transition-state theory on optB88-vdW//r2SCAN+rVV10 gives the reaction O-H* + ZnEt2 → O-ZnEt* + C2H6 (ZnEt2 = diethylzinc) at a full inhibitor layer of aniline (bound by aniline + OH* → C6H6N* + H2O; 4.2 per nm²), less one molecule per cell, on amorphous HfO₂ with 6.7 OH/nm² (1.19 nm² cell, gas at 10 Pa) (remark: not checked against measurements; one patch of a glass that a learned potential made; with estimated vibrations) a Arrhenius activation energy of the reaction from the adsorbed state (250 °C) of 0.58 eV, a log10 of the rate constant of the reaction from the adsorbed state in s⁻¹ (250 °C) of 6.1, a log10 of the reverse rate constant in s⁻¹ (250 °C) of -1.8 and a log10 of the reaction probability per collision (250 °C) of -4.1.